{"compound": "Ca2RuO4", "space_group": "Pbca", "method": "r²SCAN", "electron effective mass [m0]": 5.80}